Calculated properties

## a free-standing (101) film of 8 cation layers cut from polar orthorhombic (Pca21) Hf0.5Zr0.5O2, polar axis c, Hf and Zr in alternate planes, with 1 × (O replaced by N on the positive face and O replaced by F on the negative face) per 37 Å² cell
r2SCAN on r2SCAN+rVV10 geometries results
remark: not checked against measurements
surface energy σ (mean of both faces, relative to the crystal and free HF and NH3 and H2O at 0 K): 1.89 J m⁻²
energy relative to the bulk monoclinic (P21/c) phase and free HF and NH3 and H2O at 0 K: 598.3 meV per cation
E(parent bulk) − E(monoclinic P21/c bulk): 54.6 meV per cation
energy change from the bare film (per pair of charges put on the faces, taking up HF and NH3 and giving off H2O, negative if favorable): -0.264 eV
vacuum level on the side the polarization points toward minus that on the opposite side: -0.63 eV

## freestanding (001)-oriented HfO2 thin film 2 cation layers thick, cut from the ferroelectric orthorhombic Pca2_1 phase, polarization along c, per 26 Å² cell: 2 H2O on each side, 1 H⁺ removed from the positive side and added to the negative side
one-shot HSE06 on r2SCAN+rVV10 orbitals and geometries results
remark: not checked against measurements
surface energy σ (mean of both faces, relative to the crystal and free H2O at 0 K): -0.09 J m⁻²
total energy referenced to the bulk monoclinic (P21/c) crystal and isolated H2O molecules at T = 0 K: -5.0 meV per cation
E(parent bulk) − E(monoclinic P21/c bulk): 71.9 meV per cation